Calculated properties

With HISS, we obtain for Pb_Hf in monoclinic HfO2 (net spin 1 μB at charge -1 and 0 μB at charge -2) (remark: one charge is never the lowest (negative U); such barriers missed their lab check, and real ones can be far lower) a classical electron capture barrier at charge -1 from the configuration coordinate diagram of 0.65 eV and an E_b (Marcus), electron capture, q = -1 of 0.65 eV.
Calculations on Se_N in β-Si3N4 (on the N site with 3 Si neighbours at a mean 1.73 Å, net spin 1 μB at charge +2 and 0 μB at charge +1, in a metastable form at charge +1) with HSE06 (remark: such barriers missed their lab check, and real ones can be far lower) yield a classical barrier for hole capture at charge state +1 (configuration-coordinate diagram) of 0.05 eV and a Marcus-theory energy barrier to hole capture, initial charge +1 of 0.06 eV.